GGA-PBEsol run on CsCdSb (No. 194) finished: B_0 = 23 GPa
GGA-PBEsol run on LaAu5 (No. 191) finished: B_0 = 132 GPa
HSE run on CaCu2GaSi (No. 107) finished: B_0 = 79 GPa
MACE-MPA-0 (machine-learned potential) run on Zr4N3O (No. 65) finished: B_0 = 235 GPa
MACE-MPA-0 (machine-learned potential) run on BaNbP2O8 (No. 12) finished: B_0 = 61 GPa
MACE-MPA-0 (machine-learned potential) run on palladium silicide (Pd2Si) (No. 225) finished: B_0 = 137 GPa
GGA-PBEsol run on SbGaSO6 (No. 149) finished: B_0 = 166 GPa
GGA-PBEsol run on MgHgS2 (I-42d) finished: B_0 = 59 GPa
PET-OMat-S (machine-learned potential) run on Mn2Co3Ga (No. 65) finished: B_0 = 199 GPa
PET-OMAD-S (machine-learned potential) run on ZrTi3Ge2 (No. 107) finished: B_0 = 121 GPa
r²SCAN run on Bi2Te2SeS (No. 2) finished: B_0 = 25 GPa
PET-OMat-S (machine-learned potential) run on ZnCoB (No. 129) finished: B_0 = 160 GPa